DFT results

Calculations on Fe substituting for Al in AlAs3In2 in P2_1 (1 in 4) with r2SCAN yield a total spin magnetic moment of the cell of 5 Bohr magnetons and a maximum atom-resolved spin moment of 3.636 Bohr magnetons.
Calculations on a (100) film of Ag8Ge (about 9 Å thick, with Li for the outermost Ag) with r2SCAN yield a work function of 3.01 eV.